| Crystal | Symmetry | System | Method | E_vac − E_VBM [eV] |
|---|---|---|---|---|
| TaSe2H | R3m, no. 160 | two-dimensional structure, 2 layers thick | r²SCAN+D3(BJ) | 5.90 |